formula; space group; case; theory; result; measured
zincblende Si₀.₅Ge₀.₅; -; +1% equibiaxial strain in (110); DFT (r2SCAN); "mass per unit volume 3.865 g/cm³; mean nearest-neighbour distance 2.407 Å; shortest Ge–neighbor distance in the first coordination shell 2.407 Å; first-shell Ge bond distance (max.) 2.419 Å; strain along the (110) plane normal -0.403 %"; -
YCuTe₂O₈; No. 2; -; DFT (PBEsol); "mass per unit volume 6.026 g/cm³; mean nearest-neighbour distance 1.948 Å; lattice parameter along the a axis 5.073 Å; ⟨d⟩ from the Te site to its 6 NNs 2.001 Å"; -
BeHg₆Se₅Te₂; No. 160; -; DFT (r2SCAN); "mass per unit volume 7.535 g/cm³; mean nearest-neighbour distance 2.607 Å; lattice parameter along the a axis 4.351 Å; cell length c 75.12 Å; ⟨d⟩ from the Be site to its 4 NNs 2.506 Å"; -
magnesium germanium diphosphide (MgGeP₂); No. 33; -; DFT (r2SCAN); "mass per unit volume 2.979 g/cm³; mean nearest-neighbour distance 2.372 Å; lattice parameter along the a axis 6.743 Å; length of lattice vector b 8.110 Å; cell length c 6.477 Å; ⟨d⟩ from the P site to its 4 NNs 2.437 Å"; MgGeP2 (sphalerite, F-43m): density = 2.92 g/cm³ (298 K, X-ray)
HfZrO4; I-4m2; -; DFT (r2SCAN); "mass per unit volume 6.511 g/cm³; mean nearest-neighbour distance 2.066 Å; lattice parameter along the a axis 4.003 Å; cell length c 10.62 Å; ⟨d⟩ from the Zr site to its 6 NNs 2.099 Å"; -
CsLiZnS₂; No. 15; -; DFT (r2SCAN); "mass per unit volume 3.814 g/cm³; mean nearest-neighbour distance 2.613 Å; lattice parameter along the a axis 7.342 Å; length of lattice vector b 11.65 Å; cell length c 6.366 Å; conventional-cell β 120.5 degrees"; -
ZrScRu₂Co₄C₂; No. 139; -; DFT (r2SCAN); "mass per unit volume 8.315 g/cm³; mean nearest-neighbour distance 2.102 Å; lattice parameter along the a axis 5.445 Å; cell length c 8.056 Å; average distance d_avg from Sc to the 12 nearest atoms 2.765 Å; average distance d_avg from Zr to the 12 nearest atoms 2.765 Å"; -
In₄N₃As; No. 25; -; DFT (r2SCAN); "mass per unit volume 6.585 g/cm³; mean nearest-neighbour distance 2.234 Å; lattice parameter along the a axis 3.694 Å; length of lattice vector b 7.533 Å; cell length c 5.222 Å; mean first-shell distance at the In site 2.200 Å"; -